Computed values

strontium manganese fluoride SrMnF₄ [I4₁/a, tetragonal] by r²SCAN+U => magnetic moment per atom 0.00 μ_B/atom